{"compound": "NbNi4Ag", "space_group": "F-43m", "method": "PET-OMat-S (machine-learned potential)", "shear modulus (Hill average) [GPa]": 89.51, "Young's modulus (Hill average) [GPa]": 231.7, "elastic constant C11 [GPa]": 281.7, "elastic constant C12 [GPa]": 140.5, "elastic constant C44 [GPa]": 104.9, "highest zone-centre vibration of the computed cell [cm⁻¹]": 389.7}